DFT results

[r²SCAN] Ti12SnBi3 (Pmmm): tin electric field gradient (V_zz) = -1.30 ×10²¹ V/m², Sn quadrupolar asymmetry parameter η_Q = 0.13
[r²SCAN] Ba2NiCuZn6 (Fm-3m): barium electric field gradient (V_zz) = 0.00 ×10²¹ V/m², nickel electric field gradient (V_zz) = 0.00 ×10²¹ V/m², copper electric field gradient (V_zz) = 0.00 ×10²¹ V/m², zinc electric field gradient (V_zz) = -11.1 ×10²¹ V/m², Zn quadrupolar asymmetry parameter η_Q = 0.00, absolute value of eQV_zz/h at the zinc nucleus = 32.8 MHz
[r²SCAN] Sc2WSi2 (P4/mbm): silicon electric field gradient (V_zz) = -2.18 ×10²¹ V/m², Si quadrupolar asymmetry parameter η_Q = 0.53
[r2SCAN+rVV10] La8Ge3PTe4 (R-3m): germanium electric field gradient (V_zz) = 1.24 ×10²¹ V/m², Ge quadrupolar asymmetry parameter η_Q = 0.26, absolute value of eQV_zz/h at the germanium nucleus = 5.87 MHz, frequency of the uppermost Ge NQR line = 0.973 MHz, phosphorus electric field gradient (V_zz) = 0.58 ×10²¹ V/m², P quadrupolar asymmetry parameter η_Q = 0.00
[r²SCAN] MoNi12In3 (P4/mmm): molybdenum electric field gradient (V_zz) = 3.01 ×10²¹ V/m², Mo quadrupolar asymmetry parameter η_Q = 0.00, absolute value of eQV_zz/h at the molybdenum nucleus = 1.60 MHz, frequency of the uppermost Mo NQR line = 0.480 MHz
[r²SCAN] V2Pd8Zn (C2/m): vanadium electric field gradient (V_zz) = 1.14 ×10²¹ V/m², V quadrupolar asymmetry parameter η_Q = 0.97, absolute value of eQV_zz/h at the vanadium nucleus = 1.44 MHz, frequency of the uppermost V NQR line = 0.277 MHz, zinc electric field gradient (V_zz) = -1.88 ×10²¹ V/m², Zn quadrupolar asymmetry parameter η_Q = 0.01
[r²SCAN] NbFeSi (Pnma): niobium electric field gradient (V_zz) = -1.77 ×10²¹ V/m², Nb quadrupolar asymmetry parameter η_Q = 0.37, absolute value of eQV_zz/h at the niobium nucleus = 13.7 MHz, frequency of the uppermost Nb NQR line = 2.26 MHz, iron electric field gradient (V_zz) = 0.28 ×10²¹ V/m², Fe quadrupolar asymmetry parameter η_Q = 0.63
[r²SCAN] orthorhombic CsH2AsO4: cesium electric field gradient (V_zz) = 4.09 ×10²¹ V/m², Cs quadrupolar asymmetry parameter η_Q = 0.98, absolute value of eQV_zz/h at the cesium nucleus = 0.339 MHz, frequency of the uppermost Cs NQR line = 0.065 MHz, hydrogen electric field gradient (V_zz) = 2.02 ×10²¹ V/m², H quadrupolar asymmetry parameter η_Q = 0.13
[r²SCAN] Mg2AgAu4Zn (P4/mmm): silver electric field gradient (V_zz) = -2.06 ×10²¹ V/m², Ag quadrupolar asymmetry parameter η_Q = 0.00, zinc electric field gradient (V_zz) = 0.42 ×10²¹ V/m², Zn quadrupolar asymmetry parameter η_Q = 0.00, absolute value of eQV_zz/h at the zinc nucleus = 1.24 MHz, frequency of the uppermost Zn NQR line = 0.373 MHz
[r2SCAN+rVV10] CsSrLaBr6 (P-31c): bromine electric field gradient (V_zz) = -4.44 ×10²¹ V/m², Br quadrupolar asymmetry parameter η_Q = 0.85, absolute value of eQV_zz/h at the bromine nucleus = 33.2 MHz, frequency of the uppermost Br NQR line = 18.5 MHz
[r²SCAN] CsNiHfS3 (Cmcm): cesium electric field gradient (V_zz) = 10.2 ×10²¹ V/m², Cs quadrupolar asymmetry parameter η_Q = 0.65, absolute value of eQV_zz/h at the cesium nucleus = 0.843 MHz, frequency of the uppermost Cs NQR line = 0.172 MHz, nickel electric field gradient (V_zz) = -12.5 ×10²¹ V/m², Ni quadrupolar asymmetry parameter η_Q = 0.15
[r2SCAN+U] SrCoSbO5 (C2/c): strontium electric field gradient (V_zz) = 12.3 ×10²¹ V/m², Sr quadrupolar asymmetry parameter η_Q = 0.01, absolute value of eQV_zz/h at the strontium nucleus = 90.7 MHz, frequency of the uppermost Sr NQR line = 15.1 MHz, cobalt electric field gradient (V_zz) = -15.0 ×10²¹ V/m², Co quadrupolar asymmetry parameter η_Q = 0.43